DFT results

We ran r2SCAN+rVV10 on a free-standing (010) slab of polar orthorhombic (Pca21) HfO$_{2}$ with 6 cation layers (polar axis c, 2×1 cell, bare, doped with 2 Gd for Hf and 1 O vacancy per 53 Å² cell, dopants in the second cation layer at the face with the higher vacuum level before doping) (remark: not checked against measurements) and found that its energy to dissolve cubic bixbyite Gd$_{2}$O$_{3}$ in the host and precipitate monoclinic HfO$_{2}$ is -0.337 eV per Gd and its dopant-induced change in the vacuum energy difference across the slab (surface with higher E$_{vac}$ before doping minus the opposite surface) is -0.47 eV.